[r2SCAN meta-GGA] CaB6 (Pm-3m), (110) surface, 5.8 Å film (remark: doubtful): work function φ = 5.14 eV [measured: CaB6 (Pm-3m): work function = 2.86 eV (thermionic emitter)]
[r2SCAN meta-GGA] Ta₃NbC₂S₄, 2D slab (remark: doubtful): work function φ = 5.63 eV
[GGA-PBEsol] eta2-AlCu (C2/m, monoclinic), (100) facet, 8.8 Å film: work function φ = 4.09 eV
[GGA-PBE] trigonal Li₂ZnSi₃ (P3m1, trigonal), (112̄0) facet, 8.1 Å film: work function φ = 4.06 eV
[GGA-PBEsol] L12 Pd₃Au, (111) facet, 6.8 Å film: work function φ = 5.49 eV
[GGA-PBE] monoclinic PdNiSi₂ (P2₁/m, monoclinic), (010) facet, 3.4 Å film: work function φ = 4.57 eV
[r2SCAN meta-GGA] Zr5Te4 (I4/m), (110) surface, 15.2 Å film: work function φ = 3.57 eV
[vdW-DF2] trigonal B₂CTe (P3m1, trigonal), 2D slab, 2 layers (remark: doubtful): work function φ = 2.74 eV
[GGA-PBEsol] NiAs-type nickel bismuthide, (101̄0) facet, 10.7 Å film: work function φ = 4.19 eV
[GGA-PBEsol] TiS, (11-20) film, about 11 Å thick, with Te for the outermost S: work function φ = 3.77 eV
[GGA-PBEsol] monoclinic WMoC (P2₁/c, monoclinic), (001) facet, 9.1 Å film: work function φ = 4.35 eV
[GGA-PBEsol] monoclinic WMoSi₄ (C2/m, monoclinic), (100) facet, 8.1 Å film: work function φ = 4.50 eV